First-principles data

## α-quartz SiO2(0001) slab with geminal silanols at 9.7 per nm², gain peak (mostly the O-H stretch of hydrogen-bonded OH bonded to Si) in the infrared difference spectrum (after less before, reacting groups only, field normal to the surface, 20 cm-1 line width) of the step O-H* + HfCl4 → O-HfCl3* + HCl, 1.4 nm² cell
r2SCAN+rVV10 results
remark: such values missed their lab check in r2SCAN+rVV10; the product may have lower forms
harmonic frequency: 3345 cm^-1